Calculated properties

| compound | case | theory | result |
|---|---|---|---|
| Fd-3m MgAl2O4(110) on F-43m SiGe(110) | - | r2SCAN+rVV10 | ideal work of separation 1.44 J m-2; shortest interatomic distance across the interface 1.75 Å; dipole-induced potential shift at the interface -1.71 eV |
| L10 CuAu | (100) slab | r²SCAN | electron work function 4.7 eV |